First-principles data

crystal	symmetry	case	functional	remark	E_surf [J/m²]	expt.
(111)-oriented L12 AuCu₃ surface	Pm3̄m	6.5 Å film	revPBE	doubtful: the k-mesh, or the interpolation on it, may be too coarse	1.28	-
(0001)-oriented intermetallic Pt₂Ga₃ surface	P3̄m1	5.2 Å film	MACE-MPA-0 (machine-learned potential)	-	0.83	-
(001)-oriented AlBMo MAB phase surface	-	10.8 Å film	r2SCAN+rVV10	doubtful: it includes the strain energy of another functional's geometry	3.23	-
HfTaCrN₃ (hafnium tantalum chromium nitride)	Imm2	(010) face, 6.5 Å film	PET-OMat-S (machine-learned potential)	-	1.28	-
titanium dioxide(B)	C2/m	(100) face, 11.7 Å film	GGA-PBEsol	doubtful: it includes the strain energy of another functional's geometry	0.79	TiO2 (rutile, P42/mnm): mean surface energy 2.2 J/m² (anhydrous surface)
GaAl2	C2/m	(100) surface, 7.0 Å film	DFT-LDA	doubtful: it includes the strain energy of another functional's geometry	0.79	-
(112̄0)-oriented intermetallic LiYGa₄ surface	P6̄m2	8.7 Å film	GGA-PBE	-	1.04	-
(110)-oriented chalcopyrite CuSe₂Tl surface	-	4.1 Å film	PBE+D3(BJ)	doubtful: it includes the strain energy of another functional's geometry	0.43	-
Ti	P6/mmm	(0001) surface, 6.5 Å film	MEAM (force field)	-	1.87	Ti (phase not stated): mean surface energy 1.7 J/m² (high temperature, printed temperature unit doubtful)
Mo3Al	Immm	(010) surface, 4.4 Å film	DFT-LDA	doubtful: it includes the strain energy of another functional's geometry	2.70	-
(110)-oriented ordered Hf₀.₅Ti₀.₅Si₂ surface	F222	8.4 Å film	PET-MAD-S 1.6 (machine-learned potential)	-	2.29	-
(001)-oriented rutile hafnium oxide surface	P4₂/mnm	4.8 Å film	DFT-LDA	-	2.67	-